| Compound | Symmetry | Case | Theory | Result |
|---|---|---|---|---|
| In4Bi3PS4 | No. 8 | - | PET-OMAD-S (machine-learned potential) | bulk modulus 28 GPa |
| Cd2GaBiO6 | No. 146 | - | vdW-DF2 | shear modulus (Hill average) 46.80 GPa; Young's modulus (Hill average) 122.8 GPa; elastic constant C11 207.6 GPa; elastic constant C12 100.3 GPa; elastic constant C13 64.51 GPa; elastic constant C33 140.5 GPa |
| TaRuCo2 | No. 123 | - | DFT-r2SCAN | lowest optical phonon at the zone centre (negative if imaginary) 143.4 cm⁻¹ |
| HfPdFeGa | No. 119 | +3.6% [001]/[110] shear strain | AM05 | magnetic moment 0.00 μB/atom |
| Ca3Zn2CdS3Se3 | No. 8 | - | MACE-MPA-0 (machine-learned potential) | lowest optical phonon at the zone centre (negative if imaginary) 29.30 cm⁻¹ |
| Ag2PdF3Br | Amm2 | - | DFT-PBEsol | electron effective mass 0.80 m_e |
| Sr2SnCl8 | C2/m | - | revTPSS | formation energy -1.79 eV/atom |
| CsNa2TaSe3O | Cm | at 2 GPa | PET-OMat-S (machine-learned potential) | volume 27.2 Å³/atom |
| Ba3NiO4 | No. 167 | under uniaxial strain of -1% in the [0001] direction | DFT-r2SCAN | largest spin moment on one atom 1.368 μB; energy relative to the unstrained cell 0.615 meV/atom; uniaxial stress, positive in tension -0.859 GPa |
| In3GaAs4 | No. 139 | -1.6% (001) biaxial strain | DFT-r2SCAN | strain normal to the (001) plane 0.854 % |
| Mg3LiCu2 | No. 123 | - | WC | formation energy -0.06 eV/atom |
| MgCdHg2Se4 | Amm2 | - | MACE-MPA-0 (machine-learned potential) | energy relative to the I-42m order 0.720 meV/atom |